Ta3B4 (space group Immm, No. 71)
functional: r2SCAN + spin-orbit coupling
remark: not checked against measurements
product ρλ of resistivity and mean free path (constant mean free path, along a): 9.51 ×10⁻¹⁶ Ω m²
product ρλ of resistivity and mean free path (constant mean free path, along b): 11.5 ×10⁻¹⁶ Ω m²
product ρλ of resistivity and mean free path (constant mean free path, along c): 13.4 ×10⁻¹⁶ Ω m²
product ρλ of resistivity and mean free path (constant mean free path, averaged over directions): 11.3 ×10⁻¹⁶ Ω m²